DFT results

Within optB88-vdW//rev-vdW-DF2, the elementary step *N(CH3)2 + *CH3OH → *HN(CH3)2 + *CH3O on the Mo(111) surface (remark: not checked against measurements) is found to have a ΔE of reaction with adsorbates at infinite separation of -0.57 eV. Within r²SCAN+rVV10, the reaction TiCl4 → TiCl4* (between the inhibitors) at a full inhibitor layer of butanethiol (bound by BuSH → C4H9S* + ½ H2; 5.7 per nm²), less one molecule per cell, on Ru(0001) (clean surface) (1.57 nm² periodic slab model) (remark: not checked against measurements; the inhibitors move aside, over an unknown barrier) is found to have a reaction energy to the adsorbed products, relative to the separated reactants of -2.11 eV.